Calculated properties

| crystal | system | theory | remark | position of the 5th of 5 absorption peaks at the O K edge [eV] |
|---|---|---|---|---|
| amorphous In-Ga-Zn-O (In:Ga:Zn = 3:2:1) | O atom (neighbours Ga at 1.84 Å (which has 4 O), In at 2.11 Å (6 O), In at 2.14 Å (5 O); 2.73 Å from the defect) at an O vacancy (charge 0; the missing O was bonded to 1 In and 2 Ga; nearest metals In at 1.7 Å, Ga at 1.8 Å, Ga at 2.6 Å, Ga at 3.1 Å and In at 3.8 Å), 1 eV broadening applied, energy calibrant: measured ZnO peak | LAK with a full core hole on r²SCAN geometries | such values missed their lab check; a learned potential made the glass | 546.7 |
| amorphous oxide of In and Ga in the atomic ratio 3:1 | O atom (neighbours Ga at 1.91 Å (which has 4 O), Ga at 2.06 Å (5 O), In at 2.24 Å (6 O), In at 2.30 Å (5 O); 2.44 Å from the defect) at an O vacancy (charge 0; the missing O was bonded to 2 In and 1 Ga; nearest metals In at 1.9 Å, In at 2.1 Å, Ga at 2.1 Å, In at 3.4 Å and In at 3.5 Å), 1 eV broadening applied, energy calibrant: measured ZnO peak | r²SCAN with a full core hole | such values missed their lab check; a learned potential made the glass; it may ionize in a larger cell | 546.6 |
| amorphous In-Ga-Zn-O (In:Ga:Zn = 1:3:2) | O atom (neighbours Ga at 1.85 Å (which has 4 O), Ga at 1.87 Å (4 O), In at 2.13 Å (5 O)), quenched structure 7, no defects, broadening of 1 eV, energy axis shifted so the ZnO peak matches experiment | r²SCAN with a full core hole | such values missed their lab check; a learned potential made the glass | 542.8 |